Calculated properties

We ran DD-PBE0 on HSE06 geometries on a pair made of a magnesium-for-boron substitution and a magnesium-for-boron substitution in zinc-blende boron nitride (charge -1, spin 1/2, about C2v symmetry, nucleus: N with 2 B at 1.46 Å and 2 Mg at 1.86 Å, with the most spin) (remark: the sign means little, as η is near 1) and found that its quadrupole coupling eQVzz/h of ¹⁴N is -3.55 MHz. We ran r2SCAN on HSE06 geometries on a pair made of a magnesium-for-aluminum substitution and a magnesium-for-aluminum substitution in wurtzite aluminum nitride (P6₃mc, #186) (charge +1, spin 3/2, about C1 symmetry, nucleus: N with 3 Al at 1.90 to 1.94 Å and 1 Mg at 2.13 Å, 3.46 Å from the atom with the most spin) and found that its quadrupole coupling eQVzz/h of ¹⁴N is 4.36 MHz and its net spin on the atom (in its Voronoi cell) is 0.559 electrons. When a silver-for-gallium substitution in wurtzite gallium nitride (P6₃mc, #186) (charge -1, spin 1/2, about C3v symmetry, nucleus: N with 4 Ga at 1.96 Å, 5.35 Å from the atom with the most spin) is calculated with r2SCAN on HSE06 geometries, the quadrupole coupling eQVzz/h of ¹⁴N is 0.10 MHz and the net spin on the atom (in its Voronoi cell) is 0.010 electrons.